crystal & space group & method & incompressibility [GPa] \\
\hline
Y6GeV5O24 & P-1 & r2SCAN+U & 139 \\
O8 Pr7 Te2 & R$\bar{3}$m & r2SCAN+D4 & 108 \\